First-principles data

Electrons in WMo2Te4Se2 (P3m1) was studied in HSE06 + spin-orbit coupling, where its Seebeck coefficient at 600 K (doping 1e+18 per cm³) equals -508 μV/K, its Seebeck coefficient at 600 K (doping 1e+19 per cm³) equals -314 μV/K, its Seebeck coefficient at 600 K (doping 1e+20 per cm³) equals -123 μV/K and its Seebeck coefficient at 600 K (doping 1e+21 per cm³) equals -55 μV/K.